MgCuS2 (P3m1, no. 156) by PET-MAD-S 1.6 (machine-learned potential) => volume 20.0 Å³ per atom
MgMoIr2 (P4/mmm, no. 123) by DFT-r2SCAN => density of states within about 0.2 eV of the Fermi level 0.542 states/eV per atom, mean Fermi velocity 6.174 10⁵ m/s